When orthorhombic Nb$_{2}$Ta$_{2}$C$_{2}$TeS (space group Pmm2, No. 25) (3:3 superlattice) is calculated with PBE, the formation energy is -0.28 eV per atom.

When PbSnSTe (space group R3m) is calculated with PBE, the formation energy is -0.39 eV per atom.

We ran PW91 on hexagonal Al$_{4}$LaBa (space group P6/mmm, No. 191) (remark: doubtful: it includes the strain energy of another functional's geometry) and found that its formation energy is -0.36 eV per atom.

When tetragonal Pd$_{2}$SrGe$_{2}$ (space group I4/mmm, No. 139) is calculated with PBE, the formation energy is -0.71 eV per atom.

We ran PBE on tetragonal NiPt$_{2}$Fe (space group P4/mmm, No. 123) and found that its formation energy is -0.21 eV per atom.

We ran BLYP on hexagonal Tl$_{2}$AuAgO$_{4}$ (space group P-6m2, No. 187) (remark: doubtful: it includes the strain energy of another functional's geometry) and found that its formation energy is -0.39 eV per atom.

We ran r2SCAN on CuPt-ordered Ga$_{2}$PAs (remark: doubtful: it includes the strain energy of another functional's geometry) and found that its formation energy is -0.48 eV per atom.

We ran PBE on NbGa3 (space group I4/mmm) and found that its formation energy is -0.30 eV per atom.